bare Cu(111), Cd atom (in CH3Cd; bonded to C, and to 3 Cu of the surface) of reacted CdMe2 (split into CH3Cd (on Cu) and CH3 (on Cu)), coverage 1.14 per nm²
functional: PBEsol ΔSCF on r2SCAN+rVV10 geometries
remark: not checked against measurements; other products may be lower
core-level Cd 3d5/2 binding-energy shift (relative to Cd bonded to 2 C in gaseous CdMe2, after adding the adsorbate-free surface's work function): -2.18 eV